Calculated properties

Calculations on NiO(OH) [C2/c] with r2SCAN+U (remark: the magnetic order is undecided) yield a largest atomic moment of 1.67 μB, a magnetisation of 0.34 T and a lead of parallel spins over the best other order of 0.0 meV per magnetic atom.

Measurements on MgSe (Fm-3m) find a formation enthalpy of -1.41 eV/atom (NaCl type (B1), 298 K). Calculations on rock-salt MgSe with DFT (PBE) yield an energy of formation of -1.24 eV per atom.

With HSE06 hybrid DFT, we obtain for Li2PdO2 [Immm] a calculated band gap of 3.25 eV.

Calculations on NiMo3Te4 (nickel molybdenum telluride) [P-1] with DFT (PBE) yield a net moment of 0.00 μB per atom.